A neutral tellurium vacancy (V_{Te}) (site 5 of 6) in a sheet of Bi₅SbSe₃Te₆ (30-atom simulation cell) was studied in HSE06 (remark: doubtful), where its electron affinity equals 4.51 eV. Within r2SCAN, the (100) surface of Y2Sc3GaN6 in C2/m (13.7 Å film) is found to have an electron affinity of 2.27 eV. Within optPBE-vdW, the (010) surface of Th2Al2C3 in Pnnm (5.8 Å film) is found to have an electron affinity of 3.30 eV. Within HSE06, the (11-20) surface of CsSrSbBr6 in P312 (11.4 Å film) (remark: doubtful: the cells may differ in a second way, such as a distortion that only some of them made, so their differences needn't come from the stated change) is found to have an electron affinity of 3.52 eV. Within r²SCAN+D3(BJ)-ATM, the (11-20) surface of MgBiO3 in R-3 (11.1 Å film) is found to have an electron affinity of 4.61 eV. Within EV93, Mg₂Zn₃SSe₄(112̄0) in R3m, no. 160 (6.0 Å thick film) is found to have an electron affinity of 2.91 eV. Within LDA, a film with its surfaces parallel to the (110) planes of SrCaMgP₂ (thickness ≈ 8 Å, indices referred to the ordered cell) is found to have an electron affinity of 2.43 eV. Within HSE06+D3, an atomically thin sheet of PH₄I in P4/nmm, no. 129 (layer count 1) is found to have an electron affinity of 1.93 eV.